Simulation summary

Os₂SnGe₂ (Pbcn) by r²SCAN+rVV10 -> heat of formation 0.0 eV/atom